rigid-ion Morse (force field) gives trigonal GeSi3O8 (P321) (P321 order with 50% unlike pairs) an average volume per atom of 18 Å³ per atom.
DFT (PBEsol) gives trigonal Al3P2As (P3m1) a single-crystal elastic constant C13 of 43.72 GPa, a single-crystal elastic constant C33 of 157.7 GPa, a single-crystal elastic constant C44 of 38.37 GPa, a VRH Poisson's ratio of 0.274, an empirical Vickers hardness estimate of 6.585 GPa and an aggregate compressional wave velocity VP of 7.023 km s⁻¹.
DFT (PBEsol) predicts that trigonal Cd2MgTe3 (P3m1) (-1.2% uniaxial strain along [11-20]) has an average electron effective mass of 0.09 m_e.
HSE06 hybrid DFT predicts that Na3LiFe4Se8 (P1) has a calculated band gap Eg of 2.2 eV.
DFT (PBE) predicts that tetragonal Co6TiCdC2 (P4/mmm) (remark: doubtful: it includes the strain energy of another functional's geometry) has a formation energy from the elements of -0.1 eV atom⁻¹.
DFT (PBE) gives rhombohedral AgNiCo2 (R3m) a mean density of states in a window of roughly ±0.2 eV centred on EF of 0.916 states/eV per atom, a Fermi-surface average of vF of 3.238 10⁵ m/s, a spin polarisation near the Fermi level of -66.05 % and a maximum local spin moment of 1.801 μ_B.
SevenNet-l3i5 (machine-learned potential) predicts that a sheet of GeSb2Se4 has an average in-plane Young's modulus of the sheet of 54.85 N/m.
r2SCAN meta-GGA predicts that orthorhombic Ca2Sr2As2O (Imm2) has a VRH shear modulus G of 36.03 GPa and a VRH-averaged elastic modulus E of 88.24 GPa.
DFT (PBEsol) gives Pd2Ni2GeSi3 (Pm) (+3% biaxial strain in the (001) plane) an average volume per atom of 14 Å³ per atom.
DFT (PBE) gives trigonal ZnCd3Se4 (P3m1) an a of 4.297 Å, a lattice parameter c of 14.14 Å, a density of 5.277 g/cm^3 and an average nearest-neighbor distance of 2.609 Å.
PBE+D3(BJ) predicts that monoclinic ZnMg2O3 (C2/m) (-3% biaxial strain in the (001) plane) has an average electron effective mass of 0.31 m_e.
r2SCAN meta-GGA predicts that rhombohedral AlCrZn3O6 (R3m) has a maximum local spin moment of 2.970 μ_B.
DFT (PBEsol) gives GeSi2 (P3m1) an average volume per atom of 21 Å³ per atom.
DFT (PBE) predicts that tetragonal GeSi5N8 (I-4) (+0.75% biaxial strain in the (100) plane) has a calculated band gap Eg of 3.5 eV.
DFT (PBEsol) predicts that orthorhombic WVO5 (Pmn2_1) (at 6 GPa) has a mean density of states in a window of roughly ±0.4 eV centred on EF of 0.273 states/eV per atom and a spin polarisation near the Fermi level of 52.37 %.
DFT-LDA predicts that W2Nb (Fmmm) has a mean density of states in a window of roughly ±0.2 eV centred on EF of 0.459 states/eV per atom and a Fermi-surface average of vF of 7.973 10⁵ m/s.
DFT (PBEsol) gives rhombohedral Al5BN6 (R3) (+2.4% uniaxial strain along [0001], other dimensions held) an E(ε) − E(0) of 6.265 meV per atom and an applied uniaxial stress (σ > 0 for tension) of 8.875 GPa.
SevenNet-l3i5+D3(BJ) (machine-learned potential) gives trigonal GaCaLiAs2 (P3m1) a minimum optical phonon frequency ω_min at the Γ point (imaginary modes negative) of 71.29 cm⁻¹.
DFT (PBEsol) predicts that a 2D sheet of ReNbS4 (+1.6% biaxial strain in its plane) has a hole effective mass mh* harmonically averaged over directions of 1.461 m_e.
r2SCAN meta-GGA predicts that monoclinic FeSr2P2O8 (C2/m) has a maximum local spin moment of 3.670 μ_B.
PBE+D3(BJ) predicts that cubic ZnMg3O4 (Pm-3m) has a VRH shear modulus G of 116.7 GPa, a VRH-averaged elastic modulus E of 281.9 GPa, a single-crystal elastic constant C11 of 293.7 GPa, a single-crystal elastic constant C12 of 93.96 GPa and a single-crystal elastic constant C44 of 129.5 GPa.
PBE+D3(BJ) predicts that rhombohedral InSbI6 (R3) has a density of 5.252 g/cm^3, an average nearest-neighbor distance of 2.955 Å, an a of 7.311 Å, a lattice parameter c of 20.45 Å and a mean In-site bond distance (CN = 6) of 2.947 Å.
DFT (PBEsol) gives orthorhombic TaCrO4 (Pmn2_1) (spins ferromagnetic) an average volume per atom of 12 Å³ per atom.
r2SCAN meta-GGA predicts that hexagonal Al2Ta (P6_222) has a mean density of states in a window of roughly ±0.2 eV centred on EF of 0.598 states/eV per atom.